According to r2SCAN, the (111) facet of Na4Ag2O (sodium silver oxide) (#129) has an electron work function of 2.69 eV.
At the LDA level, the (105) facet of BaPt2B2 (barium platinum boride) (#139) shows an electron work function of 3.21 eV.
According to PBEsol, the (110) surface of Y2Au6Cd (I4/mmm) has an electron work function of 4.09 eV.
At the r2SCAN level, the (20-1) facet of Ba2RhCd intermetallic (#11) shows an electron work function of 2.42 eV.
At the r2SCAN level, the (11-22) facet of Hf5Si3B (#193) shows an electron work function of 3.80 eV.
According to r2SCAN, the (310) facet of Nb2RhB2 (niobium rhodium boride) (#128) has an electron work function of 4.34 eV.
At the r2SCAN level, the (101) facet of Ti3Mo intermetallic (#71) shows an electron work function of 3.65 eV.
At the r2SCAN level, the (01-13) facet of Ti3Nb2C3N2 (#164) shows an electron work function of 3.93 eV.
At the r²SCAN+rVV10 level, the (01-11) surface of Nd2BiO2 (P-3m1) shows an electron work function of 3.77 eV.
At the r2SCAN level, the (110) surface of V2Mo (I4/mmm) shows an electron work function of 4.75 eV.
According to r2SCAN, the (110) facet of Th2NiC2 (thorium nickel carbide) (#139) (spin polarisation off) has an electron work function of 2.93 eV.
According to r2SCAN, the (100) surface of NbGaSi (Fdd2) has an electron work function of 3.96 eV.
At the r2SCAN level, the (112) facet of Ni2B (nickel boride) (#140) (spin polarisation off) shows an electron work function of 4.88 eV.
According to r2SCAN, the (211) surface of CoZn2Al6 (I4/mmm) (no spin) has an electron work function of 4.16 eV.
At the r2SCAN level, the (01-14) facet of K3La2O4 (potassium lanthanum oxide) (#164) shows an electron work function of 1.86 eV.
At the r2SCAN level, the (11-23) facet of Sc2WB6 (scandium tungsten boride) (#166) shows an electron work function of 4.20 eV.
According to r2SCAN, the (01-18) facet of Sc2HfB4N (#166) has an electron work function of 3.59 eV.
According to r2SCAN, the (211) facet of MgAg2Sn intermetallic (#225) has an electron work function of 4.21 eV.
According to r2SCAN, the (11-21) surface of BaMg3Zn2 (P6/mmm) has an electron work function of 3.05 eV.
According to r2SCAN, the (100) facet of Fe2CoRh intermetallic (#51) has an electron work function of 4.80 eV.
According to PBEsol, the (11-20) facet of La5CuBi3 intermetallic (#193) has an electron work function of 3.43 eV.
At the r2SCAN level, the (01-18) facet of HfTaCN (#166) shows an electron work function of 2.95 eV.
According to r²SCAN+rVV10, the (103) facet of LiThSb2 (lithium thorium antimonide) (#139) has an electron work function of 3.37 eV.
According to r2SCAN, the (310) facet of Mn4FeAs4 (manganese iron arsenide) (#87) has an electron work function of 4.56 eV.